Computed values

- SnSi2Ge3 in C222, #21, -1% (001) biaxial strain: GGA-PBEsol strain energy per atom 1.945 meV atom⁻¹, mean in-plane stress (negative in compression) -1.286 GPa
- MgMn5S3Se3 in P3m1, #156, -1.5% (10-10) biaxial strain: MACE-MPA-0 (machine-learned potential) strain energy per atom 1.888 meV atom⁻¹, mean in-plane stress (negative in compression) -0.815 GPa
- Rb5CuSe3 in P-62m, #189, +2% (11-20) biaxial strain: PET-OMat-S (machine-learned potential) strain energy per atom 1.402 meV atom⁻¹, mean in-plane stress (negative in compression) 0.280 GPa
- TiPtSi in Pnma, #62, +3% biaxial strain parallel to (001), zero out-of-plane strain: GGA-PBEsol strain energy per atom 33.56 meV atom⁻¹, mean in-plane stress (negative in compression) 11.70 GPa
- β-Si3N4, -2.4% biaxial strain parallel to (10-10), zero out-of-plane strain: GGA-PBEsol strain energy per atom 22.92 meV atom⁻¹, mean in-plane stress (negative in compression) -15.31 GPa
- CsBrF in I4/mmm, #139, +1.5% (001) biaxial strain: PET-OMAD-S (machine-learned potential) strain energy per atom 1.356 meV atom⁻¹, mean in-plane stress (negative in compression) 0.446 GPa
- ordered AlP0.5Sb0.375As0.125 in R3m, #160, -4.5% biaxial strain parallel to (0001), zero out-of-plane strain: LDA (remark: doubtful: it includes the strain energy of another functional's geometry) strain energy per atom 31.06 meV atom⁻¹
- PdAuSn6Bi2 in P2, #3, -2.4% (100) biaxial strain: GGA-PBEsol strain energy per atom 7.334 meV atom⁻¹, mean in-plane stress (negative in compression) -1.826 GPa